1. SrCaSi (Pnma), N on Si's site: r2SCAN with HSE06 band edges emission width at 300 K (hole capture at charge 0) 0.29 eV
2. ZnPdF<sub>6</sub> (R-3, No. 148), palladium vacancy (V<sub>Pd</sub>): r2SCAN with HSE06 band edges (remark: further charges may be stable) emission width at 300 K (hole capture at charge -1) 0.42 eV